TaW [Cmmm], (100) surface, t_film = 9.7 Å by PW91 => electronic density of states near the Fermi level (within about 0.2 eV) 1.244 states/eV per atom
hcp Lu, (0001) surface, t_film = 10.7 Å by PBE => electronic density of states near the Fermi level (within about 0.2 eV) 1.956 states/eV per atom
CGeSiSn [P3m1] by PBEsol => electronic density of states near the Fermi level (within about 0.2 eV) 0.069 states/eV per atom
cubic GaMn3 [Fm-3m], (110) surface, t_film = 4.0 Å by LDA (remark: not the ground state; doubtful: the cells may be in different spin or electronic states, so their differences needn't come from the stated change) => electronic density of states near the Fermi level (within about 0.2 eV) 0.952 states/eV per atom